First-principles data

orthorhombic NaLi$_{3}$Ag$_{2}$S$_{3}$ (space group Ama2, No. 40) by DFT (PBE) → theoretical band gap E$_{g}$ 2.3 eV
hexagonal Ce$_{2}$Ir$_{6}$B$_{3}$ (space group P-6m2, No. 187) by DFT (PBE) → theoretical band gap E$_{g}$ 0.0 eV
tetragonal MnTaO$_{4}$ (space group I4$_{1}$md, No. 109) by r2SCAN meta-GGA → net magnetization 0.7 μ_B/atom
orthorhombic Ni$_{3}$S$_{2}$ (space group Cmcm, No. 63) by r2SCAN meta-GGA → largest atomic magnetic moment 0.73 Bohr magnetons, saturation magnetization 0.00 T, magnitude of the spin polarisation P at the Fermi energy 0.0 %, energy by which FM order is favored over the best competing order -41 meV per magnetic atom
orthorhombic Mn(OH)$_{2}$ (space group P2$_{1}$2$_{1}$2$_{1}$, No. 19) by DFT (PBE) → theoretical band gap E$_{g}$ 1.7 eV
tetragonal Li$_{2}$PbGeS$_{4}$ (space group I-42m, No. 121) by r2SCANh → net magnetization 0.0 μ_B/atom
Ba2TiVO6 (space group P4/mmm) by r2SCAN meta-GGA → formation energy from the elements -3.2 eV/atom
orthorhombic NdTeI (space group Pmmn, No. 59) by DFT (PBE) → ρ 4.66 g/cc, E$_{compound}$ − E$_{competing}$ phases 16 meV per atom
tetragonal NiW$_{2}$O$_{6}$ (space group P4$_{2}$/mnm, No. 136) by r2SCAN meta-GGA → ρ 9.03 g/cc, cohesive energy 6.20 eV/atom
monoclinic Be$_{6}$B$_{2}$O$_{9}$ (space group P2$_{1}$, No. 4), compare: mixture by DFT (PBEsol) → band gap calculated with the PBEsol functional 7.05 eV
tetragonal RbAuI$_{2}$ (space group I4/mcm, No. 140) by r2SCAN+rVV10 → net magnetization 0.0 μ_B/atom
Mn2Fe2O5F3 (space group Amm2) by r2SCAN+U → formation energy from the elements -2.1 eV/atom
rhombohedral K$_{3}$Cr$_{4}$O$_{8}$ (space group R-3m, No. 166) by DFT (PBE) → largest atomic magnetic moment 2.28 Bohr magnetons, saturation magnetization 0.67 T, magnitude of the spin polarisation P at the Fermi energy 100 %, energy by which FM order is favored over the best competing order 0.0 meV per magnetic atom
tetragonal BaTc$_{2}$CAs$_{2}$ (space group P4/mmm, No. 123) by the learned potential PET-MAD, at its own relaxed structure and not DFT's → MLIP equilibrium volume V$_{0}$ 18.92 Å³/atom, formation energy of the structure optimised solely with a machine-learnt potential -0.433 eV/atom, energy above hull after MLIP-only relaxation 170 meV per atom
Na2CuP4O12 (space group C2/c) by r2SCAN meta-GGA (remark: the magnetic order is undecided) → largest atomic magnetic moment 0.74 Bohr magnetons, saturation magnetization 0.05 T, energy by which FM order is favored over the best competing order 0.0 meV per magnetic atom
tetragonal HfOSe (space group P4/nmm, No. 129) by r2SCAN meta-GGA → optical dielectric constant calculated with r2SCAN 9.95
monoclinic Y$_{2}$Be$_{2}$O$_{5}$ (space group Cc, No. 9) by r2SCAN meta-GGA → formation energy from the elements -3.4 eV/atom
orthorhombic Ba$_{2}$TaMoO$_{6}$ (space group Cmmm, No. 65) by r2SCAN meta-GGA → volume per atom 14 Å³/atom
MnOF2·2H2O (space group C2/m) by r2SCAN+rVV10 → theoretical direct band gap 1.62 eV
orthorhombic VMnB (space group Cmcm, No. 63) by r2SCAN meta-GGA → formation energy from the elements -0.5 eV/atom
orthorhombic Tl$_{2}$Cu$_{3}$O$_{4}$ (space group Cmmm, No. 65) by r2SCAN+rVV10 → compression modulus 60 GPa
VCrBO7 (space group P1, No. 1) by r2SCAN+U → formation energy from the elements -2.0 eV/atom
Cs2ZnCo2Te4 (space group P42/nnm) by r2SCAN+rVV10 → ρ 5.49 g/cc, E$_{compound}$ − E$_{competing}$ phases 76 meV per atom, cohesive energy 3.17 eV/atom
Cs2BaP2O7 (space group R-3m) by HSE06 hybrid DFT → theoretical band gap E$_{g}$ 6.2 eV
orthorhombic CsCuS$_{2}$ (space group Cmcm, No. 63) by DFT (PBE) → formation energy from the elements -0.6 eV/atom
LiMgCo4 (space group F-43m) by r2SCAN meta-GGA → volume per atom 13 Å³/atom
cotunnite-type BaBrCl by HSE06 hybrid DFT → volume per atom 32 Å³/atom
monoclinic RuP$_{4}$ (space group P2$_{1}$/c, No. 14) by r2SCAN+rVV10 → net magnetization 0.0 μ_B/atom
orthorhombic TbRhZn (space group Pnma, No. 62) by DFT (PBE) → compression modulus 101 GPa
monoclinic Ra$_{2}$LaPaO$_{6}$ (space group C2/m, No. 12) by r2SCAN meta-GGA → formation energy from the elements -3.5 eV/atom
rhombohedral CoFe$_{3}$O$_{6}$ (space group R3, No. 146) by HSE06 hybrid DFT → formation energy from the elements -1.6 eV/atom
Na2W2O7 (space group C2/m) by DFT (PBE) → formation energy from the elements -2.2 eV/atom [experimental value: Na2W2O7 (Cmce): formation enthalpy -2485 kJ/mol]